First-principles data

formula, case, functional, remark, result
gas-phase reaction Ga(SiH3)Cl2 → Ga(SiH3)Cl + Cl, -, a collision-limit estimate on CCSD(T)//PBE0-D3(BJ), not checked against measurements, "upper-bound log10 k(p→∞) at 200 °C, with k in s⁻¹ -29.2; upper-bound log10 k(p→∞) at 300 °C, with k in s⁻¹ -21.2; upper-bound log10 k(p→∞) at 400 °C, with k in s⁻¹ -15.6"
amorphous HfO2 (6.7 F nm⁻²), "reaction HfBr* + F* + HBr(g) → HfBr2* + HF(g) at a top Hf atom (originally bonded to 5 F and 1 O), 1.19 nm² supercell", r2SCAN+rVV10, "not checked against measurements; a state may be metastable; one patch of a glass that a learned potential made; the surface is metastable, as it has a lower form", reaction energy ΔE for taking up the ligand 0.28 eV